Calculated properties

the 180° domain wall on (110) in polar orthorhombic (Pca21) Hf0.75Zr0.25O2, a twin that exchanges a and b, by the operation (b,-a,-c), cations ordered with one Zr in each 12-atom cell / r²SCAN (remark: not checked against measurements) / change in polarization across the wall, with oxygen staying in its cation tetrahedron 104.1 μC cm⁻²